First-principles data

LaSc₂Ga₂ in I4/mmm
functional: r²SCAN+rVV10
V/N: 23.9 Å³ per atom